First-principles data

ZnCdGa4O8 (space group F-43m) was studied in PBEsol, where its conduction-band effective mass equals 0.21 m0.
thallium gallium diselenide (space group I4/mcm) was studied in r2SCAN, where its conduction-band effective mass equals 0.37 m0.
Be3Zn3Se3Te2S (space group P31m) was studied in RPBE, where its conduction-band effective mass equals 0.17 m0.
Within PBE+D3(BJ), a sheet of 2H-WSSe (2-layer) is found to have a conduction-band effective mass of 0.60 m0.
Cd3Zn3Se3TeS2 (space group Cm) was studied in revPBE, where its conduction-band effective mass equals 0.09 m0.
Cs2InBiBr4Cl2 (space group I4/mmm) was studied in PBE, where its conduction-band effective mass equals 0.19 m0.
Within PBEsol, Cd6Zn4S6Te3Se (space group P1) is found to have a conduction-band effective mass of 0.10 m0.
Within PW91, Ba2SO5 (space group C2/m) is found to have a conduction-band effective mass of 0.47 m0.
A sheet of ordered WS1.5Se0.5 (space group Pm) (2-layer) was studied in rev-vdW-DF2 (remark: doubtful), where its conduction-band effective mass equals 0.95 m0.
Al4AsP3 (space group P-43m) was studied in revPBE+D3(BJ), where its conduction-band effective mass equals 0.30 m0.
Within LDA, a sheet of 2H-tin(IV) sulfide (space group P-3m1) (2-layer) is found to have a conduction-band effective mass of 0.38 m0.
Within PBE, Al4Sb2AsP (space group P-42m) is found to have a conduction-band effective mass of 0.14 m0.
Within vdW-DF2, a sheet of β-gallium(II) sulfide (space group P63/mmc) (3-layer) is found to have a conduction-band effective mass of 0.18 m0.
Within revTPSS, Ca3AsPO8 (space group R3m) is found to have a conduction-band effective mass of 0.48 m0.
Within PBEsol, Mg2CdZn3O6 (space group Pmmm) is found to have a conduction-band effective mass of 0.20 m0.
MgCdSn2Si4O12 (space group C2) was studied in PBEsol, where its conduction-band effective mass equals 0.74 m0.